hydroxylated (001) face of monoclinic-phase HfO<sub>2</sub> bearing 7.6 bridging OH groups per square nanometer, surface Hf atom (bonded to 6 O; 1.2 Å below the surface's top heavy atom; one of 4 alike) by r²SCAN ΔSCF on r²SCAN+rVV10 geometries (remark: its lab check passed, but had no case like this; its calibration, in a metal, may not carry over; less sure for a transition metal in a compound) -> Hf 4f7/2 photoelectron peak position on a vacuum-referenced binding-energy scale calibrated with one experimental line 21.38 eV